1. orthorhombic AlAuCaIn (space group Amm2): r2SCAN real permittivity ε′ at 633 nm -0.86, imaginary permittivity ε″ at 633 nm 24